Formula; Symmetry; System; Theory; Remark; Result; expt.
NiMn2S4; #227; -; DFT (r2SCAN); -; ΔEf -0.83 eV atom⁻¹; -
Hf2Fe3Si; P63/mmc; (10-12) surface; DFT (r2SCAN); -; "*COOH adsorption energy ΔE from r2SCAN -2.83 eV; *HCOO adsorption energy ΔE from r2SCAN -4.34 eV; E_ads(COOH) − E_ads(HCOO) (r2SCAN) 1.510 eV"; -
ScRhZn; Cmcm; (011) surface; DFT (r2SCAN); -; work function φ 3.78 eV; -
BaSe2S; #113; -; DD-r²SCANH with spin-orbit coupling; -; theoretical bandgap energy 2.20 eV; -
SrTiN2; #129; vacancy: N1; r²SCAN, with the LDA for the positron; -; "bulk positron lifetime 165 ps; share of the positron within 2 Å of the missing N1 5 %"; -
K2Ti4O9; #12; -; DFT (r2SCAN); -; ε_elec from r2SCAN 4.11; -
AlV3O9; #15; -; r²SCAN+U; -; "G 35 GPa; modulus of elasticity 85 GPa"; -
pseudobrookite Fe2TiO5; -; -; r²SCAN+U+rVV10; -; ΔEf -2.27 eV atom⁻¹; formation enthalpy = -1753.5 kJ/mol, or -2.2717 eV/atom (pseudobrookite, 298 K)
CsNdCdTe3; #63; -; HSE06+D3; 4f levels left out; "theoretical minimum direct band gap 2.11 eV; theoretical Eg (with SOC) 1.75 eV"; -
Ca8TiGe7O24; P-1; no spin; r²SCANh; -; volume per atom 10.4 Å³ per atom; -
(011)-oriented KPbBi surface; #44; -; RPBE; -; γ_surf 0.16 J/m^2; -
(111)-oriented BaSnS3 surface; #62; -; r²SCAN+rVV10; -; γ_surf 0.60 J/m^2; -